DFT results

Compound, Space group, Theory, Largest single-axis instantaneous local moment from dynamical mean-field theory [Bohr magnetons], Maximum persistent local magnetic moment along one axis in the paramagnetic state (DMFT) [Bohr magnetons], Calculated energy gap of the paramagnetic state from dynamical mean-field theory [eV]
rhombohedral BaCo3V2O8(OH)2, "R-3m, rhombohedral", "PBEsol+DMFT at 600 K, paramagnetic", 2.87, 2.8, 2.5
tetragonal Cs3CoCl5, "I4/mcm, tetragonal", "PBEsol+DMFT at 600 K, paramagnetic", 2.89, 2.9, 4.5